First-principles data

According to r2SCAN ΔSCF on r2SCAN+rVV10 geometries, a Cl atom (bonded to 3 Mo of the surface) of reacted WCl5 (split into Cl4W (on Mo and O) and Cl (on Mo)) on Mo(110) surface with a 1/2 ML (2×1) oxygen overlayer in threefold sites (surface coverage 0.89 nm⁻²) (remark: its lab check passed, but had no case like this; other products may be lower) has an E<sub>B</sub>(Cl 2p3/2) (E<sub>F</sub> = 0, calibrated to one experimental line) of 198.87 eV.
According to HSE06 on r2SCAN geometries, an O atom (neighbours Ga at 1.89 Å (which has 3 O), Zn at 1.99 Å (4 O), Zn at 2.01 Å (4 O), Zn at 2.20 Å (5 O); 3.11 Å from the defect) at an O vacancy (charge +1; the missing O was bonded to 1 In and 2 Ga; nearest metals In at 1.4 Å, Ga at 2.0 Å, Ga at 2.4 Å, In at 3.3 Å and Zn at 3.5 Å) in amorphous InGaZnO_x (In/Ga/Zn molar ratio 2/3/1) (remark: a learned potential made the glass; this form is never the stable one in HSE06) has an atomic s spin population ρ<sub>s</sub> in the PAW sphere of 0.005 electrons and a p contribution to the atom's net spin in its projector augmented-wave (PAW) sphere of 0.051 electrons.